First-principles data

According to rev-vdW-DF2, the reaction Hdmpd* → dmpd* + H* on Ru(10-15) (Hdmpd: 2,4-dimethyl-1,3-pentadiene, dmpd: 2,4-dimethylpentadienyl) (remark: this method missed its lab check) has an activation barrier from the adsorbed reactant of 0.18 eV and an energy of the transition state relative to the gas-phase reactant of -3.05 eV.
According to RPBE//rev-vdW-DF2, SiH$_2$Cl* dissociation to SiHCl* + H* at the (111) surface of molybdenum (remark: only an estimate, as no saddle converged; a reactant or product has no intact minimum; further bonds break past the saddle) has an activation barrier from the adsorbed reactant of 0.22 eV.